Mn(AsF6)2 [I-42d]; r2SCAN+U; percent change of axes for 1 percent of volume (a): 0.35; percent change of axes for 1 percent of volume (c): 0.29
wurtzite cadmium selenide; r2SCAN+rVV10; percent change of axes for 1 percent of volume (a): 0.34; percent change of axes for 1 percent of volume (c): 0.33
orthorhombic lanthanum dititanate [Cmc2_1, no. 36]; r2SCAN; percent change of axes for 1 percent of volume (a): 0.03; percent change of axes for 1 percent of volume (b): 0.45; percent change of axes for 1 percent of volume (c): 0.51
Ni5Si [Cmmm, no. 65]; r2SCAN; percent change of axes for 1 percent of volume (a): 0.34; percent change of axes for 1 percent of volume (b): 0.31; percent change of axes for 1 percent of volume (c): 0.36
NbO12Y6 [R-3, no. 148]; r2SCAN (remark: In frozen waves, with the same functional and other k-points, the mode nearest to the one at 82 cm⁻¹ lies at 115, so that frequency is doubtful); percent change of axes for 1 percent of volume (a): 0.33; percent change of axes for 1 percent of volume (c): 0.34
wolframite-type scandium niobate [P2/c, no. 13]; r2SCAN; percent change of axes for 1 percent of volume (a): 0.19; percent change of axes for 1 percent of volume (b): 0.49; percent change of axes for 1 percent of volume (c): 0.31
Zr5Al3N [P63/mcm]; r2SCAN; percent change of axes for 1 percent of volume (a): 0.29; percent change of axes for 1 percent of volume (c): 0.42
F6In2Mn [P-1, no. 2]; r2SCAN+U; percent change of axes for 1 percent of volume (a): 0.77; percent change of axes for 1 percent of volume (b): 0.10; percent change of axes for 1 percent of volume (c): 0.13